First-principles data

HSE06 run on Sr2CaV2O8 (space group Cm) (remark: doubtful) finished: m_e* = 1.94 mₑ
r2SCAN+SOC run on V2W (space group P63/mmc), (10-10) facet, d_slab = 4.2 Å finished: surface energy σ = 3.23 J/m2
PBEsol run on CeIr2Sn2 (space group P4/nmm), (100) facet, d_slab = 8.8 Å finished: magnetic moment = 0.00 μB/atom
HSE03 run on Ni3Si (space group I4/mmm), (100) facet, d_slab = 5.2 Å finished: calculated bandgap = 0.00 eV; vs observed: bulk Ni3Si (Pm-3m): band gap 0 eV (metallic, no gap)
HSE06 run on Ag2SnSb (space group P21/m) finished: DOS near E_F (about ±0.4 eV) = 0.314 states/eV per atom
LDA run on ScAgSe2 (space group P-3m1), (10-10) facet, d_slab = 13.4 Å (remark: doubtful: it includes the strain energy of another functional's geometry) finished: surface energy σ = 0.73 J/m2
HSE06 run on ordered Si0.5Ge0.25Sn0.25 (space group Ama2), (100) facet, 8.0 Å film with H-terminated surfaces finished: calculated bandgap = 1.59 eV
HISS run on Ba2CaMg3 (space group P4/mmm), La substituting for Ca, 1 in 4 finished: DOS near E_F (about ±0.4 eV) = 0.782 states/eV per atom
r2SCAN+SOC run on In8N3Sb5 (space group Cm) finished: DOS near E_F (about ±0.4 eV) = 0.190 states/eV per atom
r2SCAN run on FeCo3Si4 (space group R3), Ga substituting for Si (next to 6 Co, 1 Fe and 6 Si), 1 in 16 finished: lattice constant a = 6.253 Å, c lattice constant = 7.654 Å, average nearest-neighbor distance at the 13-coordinate dopant site = 2.572 Å, per-atom volume change ΔV/V_0 = 1.574 %
HSE06 run on BaRh2In (space group R-3m), (11-20) facet, d_slab = 6.9 Å (remark: doubtful: it includes the strain energy of another functional's geometry) finished: surface energy σ = 0.94 J/m2
PBEsol run on Ag2HgSe2 (space group P-1), Zn at the Ag position, substitution level 1/14 finished: ΔE_sub = 0.14 eV
HSE06 run on Au4Cu (space group I4/mmm), (001) facet, d_slab = 9.7 Å finished: work function = 5.09 eV
AM05 run on Ti6Ga2O (space group Fm-3m), neutral O interstitial, 36-atom host supercell, chemical potentials taken from the elemental phases (remark: doubtful: it includes the strain energy of another functional's geometry) finished: defect formation energy = -3.33 eV
HSE06 run on wolframite-type GaTaO4, Bi at the Ta position, substitution level 1/8 (remark: doubtful: it includes the strain energy of another functional's geometry) finished: ΔE_sub = 8.29 eV
LDA run on wolframite-type MgMoO4, Ir at the Mg position, substitution level 1/4 (remark: doubtful) finished: total spin moment per cell = 0.302 μ_B, maximum spin magnetic moment on a single atom = 0.056 μ_B
r2SCAN+D3(BJ)+SOC run on rock-salt CeO, neutral interstitial H atom, 32-atom host supercell, Ce-rich regime (remark: doubtful: it includes the strain energy of another functional's geometry) finished: defect formation energy = 0.36 eV
r2SCAN run on Y2Pt6P (space group C2/m), S substituting for P, 16.7% S finished: DOS near E_F (about ±0.4 eV) = 0.376 states/eV per atom
MGGAC run on 21R-SiC (space group R3m), Bi substituting for Si (site 2 of 7), 14.3% Bi finished: calculated largest eigenvalue gap in the neighborhood of the Fermi level = 0.341 eV, calculated HOMO-LUMO energy gap ΔE_HL = 0.035 eV; vs observed: undoped SiC (21R, R3m): band gap 2.86 eV (4.2 K, indirect, exciton gap (exciton binding energy not added))
LDA run on Zr3GaN (space group Cmcm), (110) facet, d_slab = 12.9 Å finished: calculated bandgap = 0.00 eV
HSE06 run on NiBi4 (space group P4/nbm), (100) facet, d_slab = 13.0 Å (remark: doubtful: it includes the strain energy of another functional's geometry) finished: surface energy σ = 0.34 J/m2
r2SCAN run on RuRh2NiAl4 (space group Amm2) finished: cell volume per atom = 12.9 Å3/atom
r2SCAN run on ordered CuCd0.5Hg1.5GaSe4 (space group C2) finished: average distance between Hg and its 4 nearest neighbours = 2.672 Å, average distance between Cd and its 4 nearest neighbours = 2.650 Å
AM05+U+SOC run on Mg2GeO4 (space group Fd-3m), Fe at the Mg position, substitution level 1/16 finished: calculated largest eigenvalue gap in the neighborhood of the Fermi level = 1.822 eV, calculated HOMO-LUMO energy gap ΔE_HL = 1.822 eV; vs observed: Mg2GeO4 (spinel, Fd-3m): optical gap 5.1 eV (film, spectroscopic ellipsometry)
r2SCAN run on MnFeSi (space group P-62m) finished: magnetic moment = 1.66 μB/atom
HSE06 run on Ba2Zn4InGe3 (space group P-4m2), neutral vacant Zn site (site 1 of 3), simulation box of 30 atoms finished: DOS near E_F (about ±0.4 eV) = 0.282 states/eV per atom
GAM run on Na5BrI4 (space group I4/mmm), Se substituting for I (site 2 of 2), 1 in 12 finished: total spin moment per cell = 1 μ_B, maximum spin magnetic moment on a single atom = 0.445 μ_B
optB86b-vdW+SOC run on MnAl, slab cut parallel to the (100) plane, ca. 8 Å thick, in the ordered crystal's own setting, outermost Al sites occupied by Sn finished: DOS near E_F (about ±0.2 eV) = 0.686 states/eV per atom, maximum spin magnetic moment on a single atom = 2.489 μ_B, largest single-atom μ_orb (magnitude) = 0.034 μ_B
r2SCAN+rVV10 run on ZrIrGa2 (space group Cmcm), (010) facet, d_slab = 9.7 Å finished: DOS near E_F (about ±0.2 eV) = 0.626 states/eV per atom
HISS+SOC run on Cs2RbScF6, slab cut parallel to the (110) plane, ca. 13 Å thick, in the ordered crystal's own setting, outermost F sites occupied by Cl finished: calculated smallest direct gap = 5.231 eV
HSE06 run on ordered Hf0.5Ti0.5NiGe2 (space group P4mm), neutral antisite Hf on the Ni sublattice, simulation box of 32 atoms finished: DOS near E_F (about ±0.4 eV) = 0.400 states/eV per atom
PET-OMat-S (machine-learned potential) run on Pd2Au3Sn2 (space group C2/m) finished: Hill-averaged shear modulus G_H = 15.11 GPa, Hill-averaged Young's modulus = 43.14 GPa, VRH Poisson's ratio = 0.428, polycrystalline longitudinal sound velocity = 3.006 km s⁻¹, polycrystalline transverse sound velocity = 1.069 km s⁻¹, Debye temperature from elastic constants = 136.3 K